DFT results

Crystal	Space group	Method	Electron effective mass m* [m0]
rhombohedral AlNaSbH	R3m	AK13	0.37